Q: What does PET-OMAD-S (machine-learned potential) give for BaMoSbO6 (space group No. 149) (remark: without LO-TO splitting)?
A: The highest Γ-point phonon frequency is 671 cm-1.

Q: What does DFT (LDA) give for SrCaPtAu (space group No. 216) (remark: without LO-TO splitting)?
A: The highest Γ-point phonon frequency is 197 cm-1.

Task: estimate the DFT-PBEsol result for VRh5 (space group Cmmm) (remark: without LO-TO splitting).
Answer: highest Γ-point phonon frequency 273 cm-1

Q: What does SevenNet-0 (machine-learned potential) give for Ir5CuAl4 (space group No. 123) (remark: without LO-TO splitting)?
A: The highest Γ-point phonon frequency is 390 cm-1.

Task: estimate the DFT-PBEsol result for BaSr8Ca4 (space group No. 87) (remark: without LO-TO splitting).
Answer: highest Γ-point phonon frequency 122 cm-1

Task: estimate the PET-MAD-S 1.6 (machine-learned potential) result for Be2HgZnTe4 (space group No. 156) (remark: without LO-TO splitting).
Answer: highest Γ-point phonon frequency 473 cm-1

Q: What does PET-OMAD-S (machine-learned potential) give for TaNbW2 (space group No. 123) (remark: without LO-TO splitting)?
A: The highest Γ-point phonon frequency is 234 cm-1.

Task: estimate the MACE-MPA-0 (machine-learned potential) result for Ir5Rh4 (space group Immm) (remark: without LO-TO splitting).
Answer: highest Γ-point phonon frequency 210 cm-1

Task: estimate the PET-MAD-S 1.6 (machine-learned potential) result for Au3CuIn (space group No. 59) (remark: without LO-TO splitting).
Answer: highest Γ-point phonon frequency 190 cm-1

Q: What does DFT-PBEsol give for Mo4InGeC2 (space group No. 187) (remark: without LO-TO splitting)?
A: The highest Γ-point phonon frequency is 619 cm-1.

Q: What does PET-OMAD-S (machine-learned potential) give for HfRu2Si2 (space group No. 139) (remark: without LO-TO splitting)?
A: The highest Γ-point phonon frequency is 506 cm-1.

Task: estimate the PET-OMat-S (machine-learned potential) result for Sr4PbS5 (space group I4/m) (remark: without LO-TO splitting).
Answer: highest Γ-point phonon frequency 215 cm-1

Task: estimate the PET-MAD-S 1.6 (machine-learned potential) result for In2Ga3Sb5 (space group No. 119) (remark: without LO-TO splitting).
Answer: highest Γ-point phonon frequency 216 cm-1

Task: estimate the DFT-PBEsol result for Ti3PdNi2 (space group P4/mmm) (remark: without LO-TO splitting).
Answer: highest Γ-point phonon frequency 256 cm-1

Task: estimate the MACE-MPA-0 (machine-learned potential) result for BaMgBi2 (space group No. 129) (remark: without LO-TO splitting).
Answer: highest Γ-point phonon frequency 238 cm-1

Q: What does rVV10 give for Ti2Pt3Se10 (space group No. 12) (remark: without LO-TO splitting)?
A: The highest Γ-point phonon frequency is 282 cm-1.